DFT results

[r²SCAN] EuHfS3 in Pnma: largest spin moment on one atom = 6.796 μB
[HSE] ZrPtPdIn in F-43m, (110) surface, 6.9 Å film: work function = 4.1 eV
[r²SCAN-L] L12 Pt3Sn in Pm-3m, Sb substituting for Sn, 1 in 8 (remark: doubtful: it includes the strain energy of another functional's geometry): substitution energy = 1.0 eV
[BEEF-vdW] Cu₂MnSiS₄ in I4̄2m, tetragonal, neutral manganese vacancy, calculated in a cell of 32 atoms: net spin moment of the cell = 13 μB, largest spin moment on one atom = 4.204 μB
[GGA-PBEsol] K2WO3S in C2/m, neutral O vacancy (2-fold site), 28-atom cell, from the pure elements: formation energy = 5.2 eV
[RS-DDH] VP₂O₇ in P1, triclinic, neutral oxygen vacancy (site 1 of 4), calculated in a cell of 40 atoms: theoretical widest gap near the Fermi level = 5.136 eV, theoretical gap between filled and empty levels = 5.136 eV, net spin moment of the cell = 6 μB, largest spin moment on one atom = 1.551 μB
[r²SCAN] Sr₂MnReSi₂ in P4̄m2, tetragonal: volume = 25 Å³ per atom
[PBEsol+DMFT] Mn₂Ga₂Sn in P3̄m1, trigonal, (101̄0) facet, film 3.8 angstroms in thickness: largest lasting moment of a d shell in the paramagnet = 3.687 μB, largest instantaneous moment of a d shell = 3.787 μB
[GGA-PBEsol] Ti3Cu3S8 in R-3m, neutral Cu vacancy (4-fold site), 28-atom cell: density of states within about 0.4 eV of the Fermi level = 0.382 states/eV per atom
[HSE] MnPtSeS₃ in Pm, monoclinic (remark: not the ground state): theoretical band gap = 0.0 eV
[GGA-PBEsol] Gd₂Pd₆In in P3̄m1, trigonal: transverse speed of sound in a polycrystal = 1.520 km/s, elastic Debye temperature = 193.7 K
[GGA-PBEsol] TiRhCo₄ in F4̄3m, cubic: lattice constant a = 6.566 Å
[optPBE-vdW] In₂Al₂AsSb₃ in P1, triclinic, (010) facet, film 6.6 angstroms in thickness: ionization potential = 5.0 eV
[r²SCAN+rVV10] SrZn₂Sn₂ in P2₁/m, monoclinic: density of states within about 0.2 eV of the Fermi level = 0.185 states/eV per atom
[GGA-PBEsol] Pd₅Se in C2/m, monoclinic, (100) facet, film 15.4 angstroms in thickness: work function = 5.0 eV
[GGA-PBEsol] RbNa₂Au₃Bi₂ in R3̄m, rhombohedral: elastic constant C44 = 20.84 GPa, Poisson's ratio (Hill average) = 0.267, longitudinal speed of sound in a polycrystal = 2.281 km/s, transverse speed of sound in a polycrystal = 1.285 km/s, elastic Debye temperature = 141.8 K
[r²SCAN] AlB2-type ScB2 in P6/mmm, Mg substituting for Sc, 1 in 8: density of states within about 0.4 eV of the Fermi level = 0.255 states/eV per atom
[PET-OMat-S (machine-learned potential)] Mg₅Rh₄In in P4/mmm, tetragonal: bulk modulus = 84 GPa
[r²SCAN] MoVPt₂Se₈ in P2, monoclinic, two-dimensional crystal, number of layers: 2: ionization potential = 5.1 eV
[BEEF-vdW] TaPtS₂Se₂ in Cm, monoclinic: density of states within about 0.2 eV of the Fermi level = 0.641 states/eV per atom
[r²SCAN+D3(BJ)+SOC] K₂TaSnO₆ in Fm3̄m, cubic, antimony substitutional on tin, 1 in every 4 substituted (remark: doubtful: it includes the strain energy of another functional's geometry): substitution energy = -1.2 eV
[rVV10] HfSnS₄ in Pmc2₁, orthorhombic, two-dimensional crystal, number of layers: 3: ionization potential = 6.6 eV
[HSE] PdAuAg₄ in C2/m, monoclinic, (010) facet, film 8.1 angstroms in thickness: work function = 4.3 eV
[HSE] Ti₅Mo₅Ge₃Si₃ in Cm, monoclinic, neutral molybdenum-on-titanium antisite defect (next to 3 Ge, 1 Mo and 2 Si), calculated in a cell of 32 atoms: density of states within about 0.4 eV of the Fermi level = 0.461 states/eV per atom
[r²SCAN] MgYPd in Pnma, orthorhombic, (001) facet, film 8.6 angstroms in thickness: work function = 3.1 eV
[HSE] alpha-Ga2O3 in R-3c, Hf substituting for Ga, 25% Hf (remark: doubtful: a hybrid seldom loses a moment, so this one has probably kept a false state from its start): theoretical widest gap near the Fermi level = 3.274 eV, theoretical gap between filled and empty levels = 0.000 eV, net spin moment of the cell = 0.111 μB, largest spin moment on one atom = 0.044 μB [experimental value: undoped Ga2O3 (α, corundum, R-3c): band gap 5.1 eV]
[PET-OMAD-S (machine-learned potential)] HfTi2N2 in Immm (remark: without LO-TO splitting): highest zone-center phonon frequency = 612 cm⁻¹
[r²SCAN] Au₄In₂Sb in R3̄m, rhombohedral, (112̄0) facet, film 7.2 angstroms in thickness: density of states within about 0.2 eV of the Fermi level = 0.319 states/eV per atom
[LDA] Rh₄CoNi₄ in I4/mmm, tetragonal: density of states within about 0.2 eV of the Fermi level = 1.495 states/eV per atom, spin polarisation near the Fermi level = -6.76 %, largest spin moment on one atom = 1.648 μB
[GGA-PBEsol] Ru₄Co, (0001) thin film, thickness ≈ 11 Å, indexed as {111} in the underlying cubic cell, Fe substituted for the outermost Ru: work function = 4.7 eV
[r²SCAN] PtCu3 in Pm-3m, Nb substituting for Pt, 1 in 8: substitution energy = 1.5 eV
[r²SCAN+SOC] Sc₆Sn₂Si in P6̄2m, hexagonal, (101̄0) facet, film 6.6 angstroms in thickness: work function = 3.7 eV